DFT results

Task: estimate the r²SCAN result for a film, in (001) orientation, of NbRh (t ≈ 11 Å, outermost Nb atoms replaced with V) (remark: doubtful).
Answer: work function 4.31 eV

Task: estimate the r²SCAN result for the (101) surface of Rb2VCl4Br2 [I4/mmm] (11.5 Å film).
Answer: mean distance to the nearest neighbour 2.608 Å, distance between the film's outermost nuclei 8.948 Å and shortest distance between two atoms 2.295 Å

Q: What does PBEsol give for Y4SnPTe2 [P2/m, No. 10]?
A: The density of states within about 0.4 eV of the Fermi level is 0.318 states/eV per atom.

Task: estimate the r²SCAN result for Sc5ZrRh6 [Cmmm, No. 65].
Answer: lattice constant a 4.518 Å, lattice constant b 13.56 Å, lattice constant c 6.576 Å, density 7.693 g/cm³, mean distance to the nearest neighbour 2.784 Å and shortest distance between two atoms 2.780 Å